Relaxed structures from a DFT study of the gas-phase reaction Hf(N(CH3)2)3Cp + cyclo[CH2SiH2CH2SiH2] → Hf(CH2SiH2CH2SiH2(cyclo[CHCHCHCHCH]))(N(CH3)2)3; second reactant: a molecular model of a carbosilane ring of two Si, surface modeled: a low-k organosilicate

They can include metastable forms and fragments. Learned potentials proposed many of the starting structures.

A free molecule (13 C, 31 H, 1 Hf, 3 N and 2 Si atoms, singlet), relaxed in ωB97X-D3(BJ):
50
pbc="F F F"
Hf -1.096 0.275 1.257
C -1.316 1.804 -0.394
H -2.221 2.406 -0.189
H -0.451 2.49 -0.325
Si -1.417 1.137 -2.108
H -1.559 2.201 -3.153
H -2.628 0.275 -2.253
C 0.111 0.141 -2.556
H -0.104 -0.497 -3.428
H 0.377 -0.523 -1.719
Si 1.543 1.234 -2.995
H 1.664 2.381 -2.05
H 1.35 1.797 -4.36
C 3.213 0.31 -2.987
H 3.946 1.005 -3.428
C 2.996 -0.974 -3.71
H 2.804 -1.05 -4.783
C 3 -1.993 -2.811
H 2.81 -3.045 -3.032
C 3.297 -1.456 -1.486
H 3.369 -2.049 -0.572
C 3.468 -0.111 -1.582
H 3.715 0.578 -0.772
C -3.802 -0.559 2.789
H -3.859 -0.697 3.886
H -4.8 -0.218 2.448
H -3.612 -1.546 2.339
N -2.76 0.37 2.418
C -2.938 1.699 2.976
H -2.944 1.691 4.083
H -2.109 2.365 2.664
H -3.876 2.177 2.633
C 0.865 1.24 3.64
H 1.276 2.268 3.659
H 1.609 0.579 4.126
H -0.046 1.228 4.259
N 0.56 0.808 2.297
C 1.702 0.806 1.401
H 2.502 0.117 1.735
H 1.405 0.467 0.389
H 2.145 1.813 1.276
C 0.234 -2.515 0.409
H 0.565 -2.721 -0.628
H 1.098 -2.116 0.964
H -0.042 -3.485 0.867
N -0.864 -1.575 0.446
C -2.042 -2.042 -0.262
H -2.853 -1.291 -0.208
H -1.842 -2.213 -1.337
H -2.439 -2.983 0.166
